1. zinc-blende GaAs (F$\bar{4}$3m, #216), antisite arsenic on the gallium sublattice neighboring a substitutional tellurium impurity at the arsenic site (As$_{\mathrm{Ga}}$–Te$_{\mathrm{As}}$), charge 0, spin 1/2, about C3v symmetry, nucleus: As with 4 Ga at 2.44 to 2.45 Å, 5.53 Å from the atom with the most spin, mean of 3 alike: r2SCAN on HSE06 geometries quadrupole coupling eQVzz/h of ⁷⁵As -13.0 MHz, net spin on the atom (in its Voronoi cell) 0.013 electrons